When TlSe (space group I4/mmm) is calculated with G0W0@r2SCAN, the τ_e at 2 eV (G₀W₀) is 8.5 fs, the single-shot GW inelastic MFP of excited electrons at 2 eV is 4.4 nm, the single-shot GW inelastic MFP of excited electrons at 5 eV is 2.5 nm, the G0W0 hole lifetime at 2 eV is 3.9 fs and the hot-hole inelastic mean free path λ_h at 2 eV from one-shot GW is 2.7 nm.
When tetragonal Au5ZnSi (space group P4/mmm, #123) is calculated with G0W0@r2SCAN, the τ_e at 2 eV (G₀W₀) is 16.9 fs, the single-shot GW inelastic MFP of excited electrons at 2 eV is 18.7 nm, the single-shot GW inelastic MFP of excited electrons at 5 eV is 3.0 nm, the G0W0 hole lifetime at 2 eV is 14.7 fs and the hot-hole inelastic mean free path λ_h at 2 eV from one-shot GW is 12.8 nm.
When tetragonal Cu3Au (space group I4/mmm, #139) is calculated with G0W0@r2SCAN, the τ_e at 2 eV (G₀W₀) is 13.6 fs, the single-shot GW inelastic MFP of excited electrons at 2 eV is 16.6 nm, the single-shot GW inelastic MFP of excited electrons at 5 eV is 3.3 nm, the G0W0 hole lifetime at 2 eV is 19.3 fs and the hot-hole inelastic mean free path λ_h at 2 eV from one-shot GW is 3.6 nm.
We ran G0W0@r2SCAN on orthorhombic Lu3Se2S2 (space group Cmmm, #65) (start: r²SCAN) and found that its τ_e at 2 eV (G₀W₀) is 4.8 fs, its single-shot GW inelastic MFP of excited electrons at 2 eV is 2.7 nm and its single-shot GW inelastic MFP of excited electrons at 5 eV is 0.8 nm.
We ran G0W0@r2SCAN on hexagonal LiMoN2 (space group P6_3/mmc, #194) and found that its τ_e at 2 eV (G₀W₀) is 2.6 fs, its single-shot GW inelastic MFP of excited electrons at 2 eV is 1.2 nm, its single-shot GW inelastic MFP of excited electrons at 5 eV is 0.6 nm, its G0W0 hole lifetime at 2 eV is 2.9 fs and its hot-hole inelastic mean free path λ_h at 2 eV from one-shot GW is 1.0 nm.
We ran G0W0@r2SCAN on monoclinic Cu2Si2As3P (space group C2, #5) and found that its τ_e at 2 eV (G₀W₀) is 28.0 fs, its single-shot GW inelastic MFP of excited electrons at 2 eV is 12.1 nm, its single-shot GW inelastic MFP of excited electrons at 5 eV is 1.3 nm, its G0W0 hole lifetime at 2 eV is 2.5 fs and its hot-hole inelastic mean free path λ_h at 2 eV from one-shot GW is 0.6 nm.
We ran G0W0@r2SCAN on tetragonal Au2SnSb (space group P4/mmm, #123) and found that its τ_e at 2 eV (G₀W₀) is 9.1 fs, its single-shot GW inelastic MFP of excited electrons at 2 eV is 12.4 nm, its single-shot GW inelastic MFP of excited electrons at 5 eV is 3.3 nm, its G0W0 hole lifetime at 2 eV is 8.5 fs and its hot-hole inelastic mean free path λ_h at 2 eV from one-shot GW is 9.4 nm.
When D03-ordered Fe3Co (start: r²SCAN) is calculated with G0W0@r2SCAN, the τ_e at 2 eV (G₀W₀) is 8.2 fs, the single-shot GW inelastic MFP of excited electrons at 2 eV is 2.4 nm, the G0W0 hole lifetime at 2 eV is 6.8 fs, the hot-hole inelastic mean free path λ_h at 2 eV from one-shot GW is 1.1 nm, the single-shot GW inelastic MFP of excited electrons at 5 eV is 1.2 nm and the λ_maj/λ_min for electrons at 2 eV (G0W0) is 12.2.